First-principles data

Compound, Symmetry, Case, Theory, Average nearest-neighbor distance [Å], Minimum distance from Nb to its nearest neighbors [Å], Largest Nb–ligand distance in the first coordination shell [Å]
LaNbO4, I41/a, +4.5% shear strain between [110] and [001], DFT-PBE, 1.975, 1.872, 1.878